Calculated properties

- CaPt4Ge2 in P42/mnm, (0 0 1) face, 3.9 Å slab: PBEsol theoretical bandgap energy 0.0 eV
- SrO3 in Aea2: r2SCAN hole conductivity effective mass (directional harmonic mean) 2.106 mₑ